Simulation summary

r²SCAN+rVV10 gives rutile TiO2 with 1 Hf for Ti in 8 formula units ((101) film clamped to the lattice of MoO2, space group P1) (remark: not checked against measurements; for one orientation of the dopants) an O contribution to the valence band maximum of 0.96 and a Ti weight at the conduction band minimum (CBM) of 0.95.
r²SCAN+rVV10 gives (Sc, Mo) co-doped anatase TiO<sub>2</sub> (2 Sc_Ti + 1 Mo_Ti in 16 f.u.) (minimum-energy configuration among those examined, no residual stress, sp. gr. P-4m2) (remark: not checked against measurements) an O contribution to the valence band maximum of 0.97, a Ti weight at the conduction band minimum (CBM) of 0.84, a Mo weight at the conduction band minimum (CBM) of 0.09 and an O weight at the conduction band minimum (CBM) of 0.05.
r²SCAN+rVV10 gives rutile TiO2 ((101) film at -1% biaxial strain, space group P21/c) (remark: not checked against measurements) an O contribution to the valence band maximum of 0.98 and a Ti weight at the conduction band minimum (CBM) of 0.97.
r²SCAN+rVV10 gives perovskite BaZrO3 ((110) film at 0% biaxial strain, space group C2/c) (remark: not checked against measurements; its symmetry isn't settled) an O contribution to the valence band maximum of 0.99, a Zr weight at the conduction band minimum (CBM) of 0.89 and a Ba weight at the conduction band minimum (CBM) of 0.07.
r²SCAN+rVV10 predicts that (Bi, Li) co-doped SrTiO<sub>3</sub> perovskite (1 Bi and 1 Li on Sr sites per 4 f.u.) (most stable of the arrangements considered, mechanically free, symmetry Pm) (remark: not checked against measurements) has an O contribution to the valence band maximum of 0.91, a Bi contribution to the valence band maximum of 0.06 and a Ti weight at the conduction band minimum (CBM) of 0.94.
r²SCAN+rVV10 gives anatase-phase TiO<sub>2</sub> with 1 Mg substituted for Ti and 1 O atom removed in a cell of 16 formula units (most stable of the arrangements considered, mechanically free, symmetry Pm) (remark: not checked against measurements) an O contribution to the valence band maximum of 0.96 and a Ti weight at the conduction band minimum (CBM) of 0.97.
r²SCAN+rVV10 gives anatase-phase TiO<sub>2</sub> with 2 Er substituted for Ti and 1 O atom removed in a cell of 16 formula units (minimum-energy configuration among those examined, symmetry P1, at zero applied stress) (remark: not checked against measurements; the anatase cell is probably only metastable; 4f levels left out) an O contribution to the valence band maximum of 0.95 and a Ti weight at the conduction band minimum (CBM) of 0.96.
r²SCAN+rVV10 gives perovskite KTaO3 ((001) film at -1% biaxial strain, space group P4mm) (remark: not checked against measurements) an O contribution to the valence band maximum of 1 and a Ta weight at the conduction band minimum (CBM) of 0.94.
r²SCAN+rVV10 gives a rutile TiO<sub>2</sub> supercell (8 formula units) with 1 In and 1 Sb substituting for Ti atoms (lowest in energy of the arrangements tried, relaxed to σ<sub>ij</sub> = 0, Cm space group) (remark: not checked against measurements) an O contribution to the valence band maximum of 0.99, a Ti weight at the conduction band minimum (CBM) of 0.73, an O weight at the conduction band minimum (CBM) of 0.13, a Sb weight at the conduction band minimum (CBM) of 0.08 and an In weight at the conduction band minimum (CBM) of 0.06.
r²SCAN+rVV10 predicts that the perovskite polymorph of CaTiO<sub>3</sub> (Pnma phase, (110) film biaxially strained by -2%) (remark: not checked against measurements) has an O contribution to the valence band maximum of 0.96 and a Ti weight at the conduction band minimum (CBM) of 0.94.
r²SCAN+rVV10 gives anatase TiO2 with 4 In for Ti and 2 O vacancies in 8 formula units (lowest arrangement found, stress-free, space group C2/m) (remark: not checked against measurements; the anatase cell is partly reconstructed) an O contribution to the valence band maximum of 0.91, an In contribution to the valence band maximum of 0.06, an In weight at the conduction band minimum (CBM) of 0.43, a Ti weight at the conduction band minimum (CBM) of 0.30 and an O weight at the conduction band minimum (CBM) of 0.27.
r²SCAN+rVV10 gives perovskite SrTiO<sub>3</sub> with 1 Sr replaced by La and 1 Ti by Al in a supercell of 4 formula units (most stable configuration found, (001)-oriented film, 0% in-plane biaxial strain, P1 symmetry) (remark: not checked against measurements; for one orientation of the dopants) an O contribution to the valence band maximum of 0.97 and a Ti weight at the conduction band minimum (CBM) of 0.96.